GeHf₅N₈ (Pm) was studied in PET-MAD-S 1.6 (machine-learned potential), where its minimum optical phonon frequency ω_min at the Γ point (imaginary modes negative) equals 57.21 cm-1.